- Mo$_2$RuNi (P4/mmm): DFT-PBEsol (remark: without LO-TO splitting) highest Γ-point phonon frequency 240 cm⁻¹